Computed values

## TiGeO4 (space group No. 113)
PBE results
hole effective mass (harmonic mean over directions): 1.734 m_0

## YScIn2N4 (space group No. 69), +3% uniaxial strain along [010]
LDA results
hole effective mass (harmonic mean over directions): 0.471 m_0

## PdTe2, sheet, +2% biaxial strain in its plane
PBEsol results
hole effective mass (harmonic mean over directions): 0.971 m_0
elastic strain energy: 6.215 meV atom⁻¹
avg. in-plane σ2D (tension > 0): 0.786 N/m

## Sr3MgPtO6 (space group No. 167), -0.8% uniaxial strain along [1-100]
PBE results
remark: doubtful
hole effective mass (harmonic mean over directions): 1.828 m_0

## CsLiPb2Cl6 (space group No. 123), at 3 GPa
PBE results
hole effective mass (harmonic mean over directions): 0.279 m_0

## ordered Sc0.25Al0.75N (space group No. 156)
LDA results
hole effective mass (harmonic mean over directions): 1.315 m_0

## ZnTlAlO4 (space group R3m)
rVV10+U results
remark: doubtful
hole effective mass (harmonic mean over directions): 2.742 m_0

## rutile SnO2, -1.6% biaxial strain in the (001) plane
PBE results
hole effective mass (harmonic mean over directions): 1.358 m_0
elastic strain energy: 5.451 meV atom⁻¹
half-trace of the in-plane stress tensor (compression negative): -4.470 GPa

## Ta2Mo2O11 (space group R-3m), +2.25% uniaxial strain along [11-20]
LDA results
remark: doubtful
hole effective mass (harmonic mean over directions): 2.165 m_0

## Tl2Al2SSe3 (space group P3m1), -0.8% uniaxial strain along [1-100]
PBE+D3(BJ) results
remark: doubtful
hole effective mass (harmonic mean over directions): 0.620 m_0

## Zn3TeO6 (space group No. 146)
mBJ results
remark: doubtful
hole effective mass (harmonic mean over directions): 2.268 m_0

## Ga2S2Te (space group No. 109), +3.6% biaxial strain in the (001) plane
r2SCAN+D3(BJ) results
remark: doubtful
hole effective mass (harmonic mean over directions): 2.066 m_0

## CsLiClI (space group No. 160)
LDA results
hole effective mass (harmonic mean over directions): 0.892 m_0

## Pb4Nb2O9 (space group No. 164), at 8 GPa
r2SCAN results
hole effective mass (harmonic mean over directions): 1.660 m_0

## Hf2GeSiO8 (space group I-4), +2.4% biaxial strain in the (110) plane
PBEsol results
remark: doubtful
hole effective mass (harmonic mean over directions): 1.458 m_0
elastic strain energy: 13.19 meV atom⁻¹

## kotoite (Mg3B2O6), -4.5% biaxial strain in the (010) plane
PBEsol results
hole effective mass (harmonic mean over directions): 2.432 m_0
elastic strain energy: 41.93 meV atom⁻¹
half-trace of the in-plane stress tensor (compression negative): -16.57 GPa

## BaSrTi2O6 (space group I4mm), +2.4% biaxial strain in the (001) plane, other dimensions held
PBEsol results
remark: doubtful
hole effective mass (harmonic mean over directions): 1.192 m_0

## ordered ReSe1.5S0.5, sheet
PBEsol results
hole effective mass (harmonic mean over directions): 1.374 m_0

## collinsite (Ca2MgH4P2O10), -1% biaxial strain in the (001) plane
PBEsol results
hole effective mass (harmonic mean over directions): 2.801 m_0
elastic strain energy: 1.452 meV atom⁻¹
half-trace of the in-plane stress tensor (compression negative): -1.987 GPa

## In4GaAlP6 (space group No. 8), +1.5% uniaxial strain along [100]
PBE results
hole effective mass (harmonic mean over directions): 0.146 m_0
elastic strain energy: 1.268 meV atom⁻¹
σ (uniaxial, tension positive): 1.068 GPa

## Sr3Sb4 (space group Fdd2)
WC results
remark: doubtful: the gap is so narrow that the bands may be inverted
hole effective mass (harmonic mean over directions): 0.700 m_0

## CsNbWO6 (space group No. 74), +1.5% biaxial strain in the (100) plane
PBEsol results
remark: doubtful
hole effective mass (harmonic mean over directions): 1.618 m_0

## Zr3Ge3N8 (space group No. 146)
revTPSS results
remark: doubtful
hole effective mass (harmonic mean over directions): 2.089 m_0

## ordered In0.4Al0.6As (space group No. 5), -0.5% biaxial strain in the (001) plane
PBEsol results
hole effective mass (harmonic mean over directions): 0.160 m_0
elastic strain energy: 0.451 meV atom⁻¹
half-trace of the in-plane stress tensor (compression negative): -0.570 GPa

## SrCaZr2O6 (space group No. 123)
LDA results
remark: doubtful
hole effective mass (harmonic mean over directions): 1.202 m_0

## RbAuSe (space group No. 63), +2.4% biaxial strain in the (100) plane
PBEsol results
hole effective mass (harmonic mean over directions): 0.761 m_0
elastic strain energy: 3.701 meV atom⁻¹
half-trace of the in-plane stress tensor (compression negative): 0.715 GPa

## BaLiTeF (space group No. 129)
PW91 results
hole effective mass (harmonic mean over directions): 0.636 m_0

## 4H-SiC, -1.6% biaxial strain in the (0001) plane
PBEsol results
hole effective mass (harmonic mean over directions): 0.735 m_0
elastic strain energy: 10.32 meV atom⁻¹
half-trace of the in-plane stress tensor (compression negative): -10.21 GPa
measured: unstrained SiC (4H, P63mc): hole mass = 1 m_e (density-of-states)

## beta-NaS (space group P63/mmc), +3% biaxial strain in the (0001) plane, other dimensions held
GLLB-SC results
remark: doubtful
hole effective mass (harmonic mean over directions): 1.375 m_0

## SrAl2ZrO6 (space group No. 121), at 5 GPa
mBJ results
hole effective mass (harmonic mean over directions): 1.143 m_0

## HgZn5S4Se2 (space group No. 8), +1.5% biaxial strain in the (001) plane, other dimensions held
r2SCAN results
hole effective mass (harmonic mean over directions): 0.434 m_0
elastic strain energy: 4.817 meV atom⁻¹
half-trace of the in-plane stress tensor (compression negative): 2.305 GPa

## ordered Hf0.75Zr0.25O2 (space group No. 25), +1.6% biaxial strain in the (100) plane, other dimensions held
PBE results
remark: doubtful
hole effective mass (harmonic mean over directions): 1.237 m_0